According to PBEsol, ordered Zr<sub>0.5</sub>Ti<sub>0.5</sub>Si (100) in Pmn2<sub>1</sub>, No. 31 (7.4 Å film) has a mean density of states in a window of roughly ±0.2 eV centred on E<sub>F</sub> of 0.610 states/eV per atom.

At the PBEsol level, a (001) film of NaTl (sodium thallide) (about 8 Å thick, with Rb for the outermost Na) shows a mean density of states in a window of roughly ±0.2 eV centred on E<sub>F</sub> of 0.726 states/eV per atom.

According to PBE, CuNiAl (100) in I4mm, No. 107 (7.4 Å film) (remark: doubtful) has a mean density of states in a window of roughly ±0.2 eV centred on E<sub>F</sub> of 0.614 states/eV per atom.

According to r2SCAN, Na<sub>2</sub>CdPb (110) in F-43m, No. 216 (5.3 Å film) has a mean density of states in a window of roughly ±0.2 eV centred on E<sub>F</sub> of 0.161 states/eV per atom.

According to revPBE, ZrWTe<sub>8</sub> (100) in P422, No. 89 (19.4 Å film) has a mean density of states in a window of roughly ±0.2 eV centred on E<sub>F</sub> of 0.518 states/eV per atom.

According to PBE, a (010) film of PtNiSi<sub>2</sub> (about 12 Å thick (on the ordered crystal's own axes), with Pd for the outermost Pt) has a mean density of states in a window of roughly ±0.2 eV centred on E<sub>F</sub> of 0.482 states/eV per atom.

At the LDA level, Ti2SiGe in C2/m shows a mean density of states in a window of roughly ±0.2 eV centred on E<sub>F</sub> of 0.512 states/eV per atom, a ⟨v<sub>F</sub>⟩ of 3.521 10⁵ m/s, a shear modulus (VRH average) of 62.29 GPa, a Hill Young's modulus E<sub>H</sub> of 162.6 GPa, a Poisson's ratio (Hill) of 0.305 and a longitudinal sound speed in the polycrystalline material of 6.295 km s⁻¹.

According to PBE, TaVN<sub>2</sub> (100) in Imm2, No. 44 (7.2 Å film) has a mean density of states in a window of roughly ±0.2 eV centred on E<sub>F</sub> of 0.701 states/eV per atom.